Simulation summary

| Formula | Space group | System | Method | Result |
|---|---|---|---|---|
| Cs2Pt3Se4 | Fmmm | P substituting for Se, 1 in 16 | DD-RSH-CAM | calculated ε(lowest unoccupied) − ε(highest occupied) 1.395 eV; net μ_spin per cell 1 Bohr magnetons; highest spin moment of any atom 0.210 Bohr magnetons |
| Sn3Ge7Si6 | R3m | neutral Si vacancy (site 1 of 6), 48-atom cell | LDA | calculated ε(lowest unoccupied) − ε(highest occupied) 0.000 eV |
| Ga7HgP4As4 | P1 | close pair | r2SCAN+SOC | calculated ε(lowest unoccupied) − ε(highest occupied) 0.000 eV |
| In5GaPSb5 | Cm, No. 8 | - | HSE06 | calculated ε(lowest unoccupied) − ε(highest occupied) 0.177 eV |
| GaAlPSb | Pm | Ge substituting for Sb (site 2 of 2), 1 in 8 | LDA | calculated ε(lowest unoccupied) − ε(highest occupied) 0.000 eV |
| GeSi2 | P2/m, No. 10 | neutral Si vacancy defect (Vac_{Si}) (next to 2 Ge and 2 Si), 48-atom cell | PBEsol | calculated ε(lowest unoccupied) − ε(highest occupied) 0.000 eV |
| Nb3Al2C | P4132 | Zn substituting for Al, 1 in 8 | rev-vdW-DF2 | calculated ε(lowest unoccupied) − ε(highest occupied) 0.000 eV |
| PbCdSn2Te4 | P-1, No. 2 | Sb-on-Sn substitution (Sb_{Sn}), 1 in 8 | HSE06 | calculated ε(lowest unoccupied) − ε(highest occupied) 0.000 eV |
| β-MoSi2 | P6_222, No. 180 | Au-on-Mo substitution (Au_{Mo}), 1 in 9 | MN15-L | calculated ε(lowest unoccupied) − ε(highest occupied) 0.000 eV |
| CsAuNH3 | C2/c, No. 15 | Hg-on-Au substitution (Hg_{Au}), 1 in 8 | HSE06 | calculated ε(lowest unoccupied) − ε(highest occupied) 0.000 eV |
| In7GaAs8 | Cm | Cd substituting for In (site 4 of 5), 14.3% Cd | PBEsol | calculated ε(lowest unoccupied) − ε(highest occupied) 0.000 eV |
| MgHfPt2Sb2 | Fdd2 | neutral Hf-on-Pt antisite, 24-atom cell | mTASK | calculated ε(lowest unoccupied) − ε(highest occupied) 0.000 eV |